DFT results

H2 adsorbed on the Si-terminated CoSi2(111) surface | detailed balance with unit sticking on optB88-vdW//rev-vdW-DF2 (remark: the same calculation in rev-vdW-DF2 missed its lab check on binding energies) | log10(kd/s⁻¹) for desorption at 200 °C: 11.1 | log10(kd/s⁻¹) for desorption at 300 °C: 11.1 | log10(kd/s⁻¹) for desorption at 400 °C: 11.0
bare RuAl(110), surface Al atom (bonded to 6 Ru and 4 Al, and to Ru of the adsorbate; 0.3 Å below the adsorbate-free surface's top heavy atom) beside intact adsorbed (benzene)(1,3-cyclohexadiene)ruthenium, coverage 1.00 per nm² | PBEsol ΔSCF on r2SCAN+rVV10 geometries (remark: its lab check passed, but had no case like this; partly dissociated, with a bond stretched by over 18%; its calibration, in a metal, may not carry over; at best metastable, as a reacted form is lower) | Al 2p3/2 core-level binding energy relative to EF (calibrated against one experimental peak): 71.54 eV
CH3CHOH adsorbed on Mo(110) precovered with 10.7 F per nm², 1.12 nm² cell | rev-vdW-DF2 (remark: the layer rearranges into a higher form than its reference, and a lower one may exist; the layer has a lower arrangement that the search missed) | Bader net charge Q_ads: -0.30 e | work function change upon adsorption, ΔΦ: -0.58 eV | largest harmonic frequency of the adsorbed species: 3550 cm⁻¹
rutile cell of 16 TiO2 formula units in which germanium replaces 1 of the titanium atoms, stress-free, space group Fmmm, the ideal rutile cell's axes a ≤ b, single domain at 0 K and fixed strain | LDA (remark: the same calculation in r2SCAN+rVV10 missed its lab check; functionals disagree over twofold along one direction; undoped rutile TiO2 comes out much too soft) | minimum eigenvalue of the total (electronic + ionic) dielectric tensor: 143 | middle eigenvalue of the static dielectric tensor: 149 | maximum principal static relative permittivity: 236